Formula & System & Theory & Remark & Result \\
\hline
the aqueous cleavage of the Si-N bond of Si(NH2)2F-NHSiH3 (a cluster model of silicon nitride) by HF & 2 further explicit waters, etchant at 1 mol/L, associative path & ωB97M-V/SMD//B3LYP-D4 & this method missed its lab check; the vibrations don't confirm a saddle & Gibbs energy of the fifth transition state relative to the separated reactants (Si-N breaks, 25 °C) -35.4 kJ/mol \\
the aqueous cleavage of the Si-N bond of Si(NH2)3-N(SiH3)2 (a cluster model of silicon nitride) by water (helped by NH4⁺) & 3 further explicit waters, etchant at 1 mol/L, associative path & ωB97M-V/C-PCM//B3LYP-D4 & this method missed its lab check; in ωB97M-V/SMD it lies below a neighboring minimum, so is no barrier from that side & Gibbs energy of the fifth transition state relative to the separated reactants (H transfer, 25 °C) 33.3 kJ/mol \\
Si nitride Si-N bond cleavage by HF + H$_{3}$O⁺ (Si(NHSiH$_{3}$)F$_{2}$-NHSiH$_{3}$ cluster, water as solvent) & extra explicit H2O: 3, etchant: 1 mol/L, preassociated, mechanism: associative & ωB97M-V/C-PCM//B3LYP-D4 & this method missed its lab check & Gibbs energy of the fifth transition state relative to the separated reactants (H transfer, 25 °C) -66.8 kJ/mol; Gibbs energy of the fifth intermediate relative to the separated reactants (adduct, 25 °C) -70.1 kJ/mol; Gibbs energy of the sixth transition state relative to the separated reactants (Si-N breaks, 25 °C) -15.7 kJ/mol; Gibbs energy of the product complex relative to the separated reactants (25 °C) -87.9 kJ/mol \\
neutral Si–N hydrolysis of Si(NH$_{2}$)$_{2}$F-NHSiH$_{3}$ (Si3N4 cluster model) in water & associative route in pure H₂O, 3 explicit waters in addition to the reactants & ωB97M-V/SMD//B3LYP-D4 & this method missed its lab check; the vibrations don't confirm a saddle & Gibbs energy of the fifth transition state relative to the separated reactants (Si-N breaks, 25 °C) 20.4 kJ/mol \\
Si–O bond-breaking reaction of the SiO$_{2}$ model cluster SiF$_{3}$-OSiH$_{3}$ with HO$_{2}$⁻ (O–O bond retained) in water & 3 added explicit waters, c(etchant) = 1 mol/L, along the associative path & ωB97M-V/SMD//B3LYP-D4 & this method missed its lab check; in ωB97M-V/SMD it lies below a neighboring minimum, so is no barrier from that side & Gibbs energy of the fifth transition state relative to the separated reactants (Si-O breaks, 25 °C) -28.7 kJ/mol \\
aqueous Ge-O scission with H$_{3}$PO$_{4}$ as the etching species (GeF$_{3}$-OSiH$_{3}$ cluster for SiGe oxide) & 3 added explicit waters, c(etchant) = 1 mol/L, along the associative path & ωB97M-V/C-PCM//B3LYP-D4 & this method missed its lab check & Gibbs energy of the fifth transition state relative to the separated reactants (Ge-O breaks, 25 °C) 1.1 kJ/mol; Gibbs energy of the product complex relative to the separated reactants (25 °C) -12.7 kJ/mol \\